DFT results

1. zero-bias junction of FE HfO$_2$(001) (Pca2_1) with N-terminated HfN(111) on both sides, film of 8 cation layers, rocksalt HfN strained to the film lattice, monodomain with sharp interfaces, P relative to cubic fluorite, layers numbered from one interface to the other in the direction of P: r²SCAN+rVV10 (remark: not checked against measurements; the electrode is strained by up to 5.8%; an electrode reconstructed) cation–anion polar displacement along the film normal in cation plane 2 0.28 Å, cation–anion polar displacement along the film normal in cation plane 3 0.31 Å, cation–anion polar displacement along the film normal in cation plane 4 0.31 Å, cation–anion polar displacement along the film normal in cation plane 5 0.32 Å, cation–anion polar displacement along the film normal in cation plane 6 0.33 Å, cation–anion polar displacement along the film normal in cation plane 7 0.31 Å
2. zero-bias junction of FE Hf$_{0.5}$Zr$_{0.5}$O$_2$(001) (Pca2_1) with O-terminated IrO$_2$(100) on both sides, 8 cation planes thick, ordered alloy, rutile IrO2 strained to fit the film, abrupt single-domain model, polarization counted from cubic fluorite, with 1/2 O removed for each outermost cation at its top interface, polarized toward the top interface, planes counted from the interface that the polarization points away from: r²SCAN+rVV10 (remark: not checked against measurements; an electrode reconstructed; the film became distorted at an interface) cation–anion polar displacement along the film normal in cation plane 2 0.10 Å, cation–anion polar displacement along the film normal in cation plane 3 0.18 Å, cation–anion polar displacement along the film normal in cation plane 4 0.18 Å, cation–anion polar displacement along the film normal in cation plane 5 0.18 Å, cation–anion polar displacement along the film normal in cation plane 6 0.18 Å, cation–anion polar displacement along the film normal in cation plane 7 0.17 Å
3. zero-bias junction of FE Hf$_{0.5}$Zr$_{0.5}$O$_2$(001) (Pca2_1) with N-terminated TiN(111) on both sides, 8 cation planes thick, ordered alloy, rock-salt TiN strained to fit the film, abrupt single-domain model, polarization counted from cubic fluorite, with 1/2 O added for each outermost cation at its top interface, polarized toward the top interface, planes counted from the interface that the polarization points away from: r²SCAN+rVV10 (remark: not checked against measurements; an electrode reconstructed) cation–anion polar displacement along the film normal in cation plane 2 0.30 Å, cation–anion polar displacement along the film normal in cation plane 3 0.31 Å, cation–anion polar displacement along the film normal in cation plane 4 0.31 Å, cation–anion polar displacement along the film normal in cation plane 5 0.31 Å, cation–anion polar displacement along the film normal in cation plane 6 0.31 Å, cation–anion polar displacement along the film normal in cation plane 7 0.33 Å
4. short-circuited W(110)/Hf$_{0.5}$Zr$_{0.5}$O$_2$(001)/W(110) capacitor with a polar Pca2_1 film, 8 cation planes thick, ordered alloy, bcc W strained to fit the film, abrupt single-domain model, polarization counted from cubic fluorite, with Ti in place of the metal of the electrode's first plane at its top interface, polarized away from the top interface, planes counted from the interface that the polarization points away from: r²SCAN+rVV10 (remark: not checked against measurements) cation–anion polar displacement along the film normal in cation plane 2 0.31 Å, cation–anion polar displacement along the film normal in cation plane 3 0.32 Å, cation–anion polar displacement along the film normal in cation plane 4 0.33 Å, cation–anion polar displacement along the film normal in cation plane 5 0.33 Å, cation–anion polar displacement along the film normal in cation plane 6 0.33 Å, cation–anion polar displacement along the film normal in cation plane 7 0.33 Å
5. short-circuited W(110)/ZrO$_2$(001)/W(110) capacitor with a polar Pca2_1 film, 8 cation planes thick, bcc W strained to fit the film, abrupt single-domain model, polarization counted from cubic fluorite, with 1/2 N added for each outermost cation at its top interface, polarized away from the top interface, planes counted from the interface that the polarization points away from: r²SCAN+rVV10 (remark: not checked against measurements) cation–anion polar displacement along the film normal in cation plane 2 0.29 Å, cation–anion polar displacement along the film normal in cation plane 3 0.30 Å, cation–anion polar displacement along the film normal in cation plane 4 0.31 Å, cation–anion polar displacement along the film normal in cation plane 5 0.31 Å, cation–anion polar displacement along the film normal in cation plane 6 0.32 Å, cation–anion polar displacement along the film normal in cation plane 7 0.32 Å